Simulation summary

compound & space group & functional & calculated lowest direct band gap minus fundamental band gap from the optimally tuned hybrid [eV] \\
\hline
CsCuSe & Pmma & an optimally tuned hybrid (PBE-based, with a spin-orbit correction) & 0.02 \\